Simulation summary

- amorphous SiO2 with 4.1 OH per nm², bis(ethylcyclopentadienyl)ruthenium adsorbed on a full inhibitor layer of butanoic acid (bound by nPrCOOH + OH* → C4H7O2* + H2O; 3.4 per nm²), less one molecule per cell,, 1.45 nm² cell: transition-state theory on optB88-vdW//r2SCAN+rVV10 (remark: not checked against measurements; one patch of a glass that a learned potential made; the slab has a lower form; with estimated vibrations) Arrhenius activation energy of molecular desorption (250 °C) 0.94 eV, log10 of the rate constant of molecular desorption in s⁻¹ (150 °C) 7.0, log10 of the rate constant of molecular desorption in s⁻¹ (250 °C) 9.2, log10 of the rate constant of molecular desorption in s⁻¹ (350 °C) 10.6